{"formula": "orthorhombic MoO6S3W2", "sg": "#65", "xc": "DFT (PBEsol)", "volume [Å³/atom]": 18.2}
{"formula": "orthorhombic Ge2HfSi2Ti(110)", "sg": "#22", "case": "4.3-Å-thick slab", "xc": "r2SCAN meta-GGA", "density of states within about 0.2 eV of the Fermi level [states/eV per atom]": 0.452}
{"formula": "rhombohedral AlAsGa3Sb3", "sg": "#160", "case": "neutral Ga-on-Al antisite, biaxial ε∥ = -1.5%, (0001) plane in the ordered lattice's basis, cell size 32 atoms", "xc": "DFT (PBEsol)", "mean outward shift of the defect site's first shell of neighbours [Å]": 0.000, "largest shift of a host atom [Å]": 0.009}
{"formula": "trigonal AlAs3GaIn(11-20)", "sg": "#156", "case": "6.2-Å-thick slab", "xc": "DFT (PBEsol)", "calculated band gap [eV]": 0.30}
{"formula": "α-quartz silicon dioxide(0001)", "case": "9.2-Å-thick slab", "xc": "DFT (PBE)", "mean distance to the nearest neighbour [Å]": 1.599, "distance between the film's outermost nuclei [Å]": 8.430, "shortest distance between two atoms [Å]": 1.527}
{"formula": "Pb3Sn", "sg": "P63/mmc", "case": "(0001) surface, 8.5 Å film", "xc": "DFT (PBEsol)", "density of states within about 0.2 eV of the Fermi level [states/eV per atom]": 0.910}
{"formula": "orthorhombic GeSe2Sn", "sg": "#26", "case": "two-dimensional crystal, N = 3 layers", "xc": "DFT-LDA", "calculated band gap [eV]": 0.43}
{"formula": "orthorhombic Si3Sn(010)", "sg": "#42", "case": "H-capped slab of thickness 19.2 Å", "xc": "DFT (PBEsol)", "electron affinity [eV]": 3.96}